{"formula": "Cu4AuEr", "sg": "F-43m", "case": "substitutional Lu impurity at the Er site, sublattice concentration 1/4", "xc": "PBEsol", "density of states N(E) averaged over approximately E_F ± 0.4 eV [states/eV per atom]": 1.014, "near-E_F spin polarization [%]": -53.24, "cell spin magnetic moment [μ_B]": 7.489, "largest single-site spin moment (m_max) [μ_B]": 2.604}
{"formula": "ordered Ta0.5Nb0.5WCo6", "sg": "Fmm2", "xc": "HSE06", "density of states N(E) averaged over approximately E_F ± 0.4 eV [states/eV per atom]": 0.445, "near-E_F spin polarization [%]": -16.93, "largest single-site spin moment (m_max) [μ_B]": 1.599}
{"formula": "SnLiS2", "sg": "R-3m", "xc": "LDA", "density of states N(E) averaged over approximately E_F ± 0.4 eV [states/eV per atom]": 0.353}
{"formula": "Nb2SSe3", "sg": "P-6m2", "case": "neutral Se vacancy (site 1 of 3), 36-atom cell", "xc": "HSE06+D3(BJ)", "density of states N(E) averaged over approximately E_F ± 0.4 eV [states/eV per atom]": 0.579}